DFT results

amorphous Si3N4 with 4.3 NH2 and 4.3 NH per nm², reaction N-[C6H12BO2]* + HfCl4 → N-HfCl3* + [C6H12BO2]Cl at a full inhibitor layer of pinacolborane (bound by HBpin + H* → BC6H12O2* + H2; 1.7 per nm²), less one molecule per cell,, 1.16 nm² cell / r²SCAN+rVV10 (remark: not checked against measurements; its edge-sharing tetrahedra may be unusually reactive; one patch of a glass that a learned potential made; the slab has a lower form) / E<sub>TS</sub> − E(separated reactants) 0.31 eV / activation barrier relative to the adsorbed state 2.36 eV / energy of the adsorbed products relative to the separated reactants -0.46 eV / ΔE<sub>rxn</sub> (separated reactants → separated products) 0.25 eV
bare Ru(0001), reaction RuO4 → RuO3* + O* at a full inhibitor layer of benzenethiol (bound by PhSH → C6H5S* + ½ H2; 1.9 per nm²), 1.57 nm² cell / r²SCAN+rVV10 (remark: not checked against measurements; an unconfirmed saddle; the inhibitors move aside, over an unknown barrier) / E<sub>TS</sub> − E(separated reactants) -3.92 eV / increase in TS energy caused by the inhibitor, relative to the uninhibited surface, each at its best site 1.34 eV
clean cobalt (0001) surface, reaction [C4H10O3P]* + Ru(tmm)(CO)3 → [C4H10O3P]Ru(tmm)(CO)2* + CO (Ru(tmm)(CO)3 = tricarbonyl(trimethylenemethane)ruthenium) at a full inhibitor layer of butylphosphonic acid (bound by BuPO3H2 → PC4H10O3* + ½ H2; 5.4 per nm²), 1.47 nm² of surface per supercell / r²SCAN+rVV10 (remark: not checked against measurements; a structure isn't fully relaxed; from a constrained structure, not a true saddle) / E<sub>TS</sub> − E(separated reactants) 6.27 eV / activation barrier relative to the adsorbed state 6.61 eV
amorphous Al<sub>2</sub>O<sub>3</sub> with 7.2 OH/nm², reaction O-H* + ZnEt2 → O-ZnEt* + C2H6 (ZnEt2 = diethylzinc) at a full inhibitor layer of aniline (bound by aniline + OH* → C6H6N* + H2O; 4.5 per nm²), 1.11 nm² of surface per supercell / HSE06-D3(BJ)//r²SCAN+rVV10 (remark: not checked against measurements; one patch of a glass that a learned potential made; the slab has a lower form) / E<sub>TS</sub> − E(separated reactants) 1.51 eV / activation barrier relative to the adsorbed state 2.01 eV / increase in TS energy caused by the inhibitor, relative to the uninhibited surface, each at its best site 2.15 eV / energy of the adsorbed products relative to the separated reactants -1.17 eV / ΔE<sub>rxn</sub> (separated reactants → separated products) -0.93 eV
clean copper (111) surface, reaction [C4H11O3Si]H* + Ru(EtCp)2 → [C4H11O3Si]Ru(EtCp)* + EtCpH (Ru(EtCp)2 = bis(ethylcyclopentadienyl)ruthenium) at a full inhibitor layer of butyltrihydroxysilane (bound by Si(nBu)(OH)3 → SiC4H11O3* + ½ H2; 5.4 per nm²), 1.48 nm² of surface per supercell / r²SCAN+rVV10 (remark: not checked against measurements; from a constrained structure, not a true saddle; the reference layer relaxed to a lower form) / E<sub>TS</sub> − E(separated reactants) 6.60 eV / activation barrier relative to the adsorbed state 7.14 eV
amorphous Ta<sub>2</sub>O<sub>5</sub> with 4.7 OH/nm², reaction O-H* + MoCl5 → O-MoCl4* + HCl at a full inhibitor layer of trimethoxy(propyl)silane (bound by Si(nPr)(OMe)3 + H* → SiC5H13O2* + CH4O; 1.6 per nm²), 1.27 nm² of surface per supercell / HSE06-D3(BJ)//r²SCAN+rVV10 (remark: not checked against measurements; one patch of a glass that a learned potential made; the slab has a lower form) / E<sub>TS</sub> − E(separated reactants) 0.01 eV / activation barrier relative to the adsorbed state 1.31 eV / increase in TS energy caused by the inhibitor, relative to the uninhibited surface, each at its best site 2.46 eV / ΔE<sub>rxn</sub> (separated reactants → separated products) -0.51 eV
amorphous HfO<sub>2</sub> with 6.7 OH/nm², reaction O-H* + ZrCp(NMe2)3 → O-Zr(C5H5)(NMe2)2* + HNMe2 (ZrCp(NMe2)3 = (cyclopentadienyl)tris(dimethylamido)zirconium) at a full inhibitor layer of butanethiol (bound by BuSH + OH* → C4H9S* + H2O; 3.3 per nm²), 1.19 nm² of surface per supercell / ωB97M-V//r²SCAN+rVV10 (remark: not checked against measurements; a surface atom is drawn up, over an unknown barrier; from a constrained structure, not a true saddle; one patch of a glass that a learned potential made) / E<sub>TS</sub> − E(separated reactants) 0.78 eV / activation barrier relative to the adsorbed state 1.78 eV
amorphous SiO<sub>2</sub> with 4.1 OH/nm², reaction O-[C3H9Si]* + AlH3(NMe3) → O-AlH2(NMe3)* + [C3H9Si]H (AlH3(NMe3) = trihydrido(trimethylamine)aluminium) at a full inhibitor layer of (dimethylamino)trimethylsilane (bound by SiMe3(NMe2) + H* → SiC3H9* + C2H7N; 2.8 per nm²), less one molecule per cell,, 1.45 nm² of surface per supercell / r²SCAN+rVV10 (remark: not checked against measurements; from a constrained structure, not a true saddle; one patch of a glass that a learned potential made; the slab has a lower form) / E<sub>TS</sub> − E(separated reactants) 0.35 eV / activation barrier relative to the adsorbed state 0.97 eV
clean platinum (111) surface, reaction [C5H4N]* + Hf(NMe2)4 → NMe2* + [C5H4N]Hf(NMe2)3* (Hf(NMe2)4 = tetrakis(dimethylamido)hafnium) at a full inhibitor layer of pyridine (bound by pyridine → C5H4N* + ½ H2; 4.2 per nm²), 1.67 nm² of surface per supercell / optB88-vdW//r²SCAN+rVV10 (remark: not checked against measurements; from a constrained structure, not a true saddle) / E<sub>TS</sub> − E(separated reactants) 2.79 eV / activation barrier relative to the adsorbed state 3.66 eV
clean (100) surface of TiN, reaction Ru(tmm)(CO)3 → Ru(tmm)(CO)2* + CO* (Ru(tmm)(CO)3 = tricarbonyl(trimethylenemethane)ruthenium) at a full inhibitor layer of CF3C2H4SH (bound by CF3C2H4SH → C3H4SF3* + ½ H2; 5.6 per nm²), 1.78 nm² of surface per supercell / optB88-vdW//r²SCAN+rVV10 (remark: not checked against measurements; from a constrained structure, not a true saddle) / E<sub>TS</sub> − E(separated reactants) 8.32 eV / activation barrier relative to the adsorbed state 8.69 eV / increase in TS energy caused by the inhibitor, relative to the uninhibited surface, each at its best site 8.89 eV
clean (110) surface of NiAl, reaction MoO2Cl2 → MoO2Cl* + Cl* at a full inhibitor layer of butanethiol (bound by BuSH → C4H9S* + ½ H2; 6.5 per nm²), 0.92 nm² of surface per supercell / r²SCAN+rVV10 (remark: not checked against measurements; an inhibitor lifts off the surface, over an unknown barrier; from a constrained structure, not a true saddle; includes a rearrangement of the surface; the inhibitors move aside, over an unknown barrier; the top may be a constrained point on the way into the layer) / E<sub>TS</sub> − E(separated reactants) 0.55 eV / activation barrier relative to the adsorbed state 1.17 eV / increase in TS energy caused by the inhibitor, relative to the uninhibited surface, each at its best site 3.09 eV
W(110)-(2×1)-O (0.5 ML, threefold hollow sites), reaction MoO2Cl2 → MoO2Cl* + Cl* at a full inhibitor layer of aniline (bound by aniline → C6H6N* + ½ H2; 3.5 per nm²), less one molecule per cell,, 1.70 nm² of surface per supercell / optB88-vdW//r²SCAN+rVV10 (remark: not checked against measurements; an unconfirmed saddle) / E<sub>TS</sub> − E(separated reactants) -1.78 eV / activation barrier relative to the adsorbed state 0.54 eV / increase in TS energy caused by the inhibitor, relative to the uninhibited surface, each at its best site 0.02 eV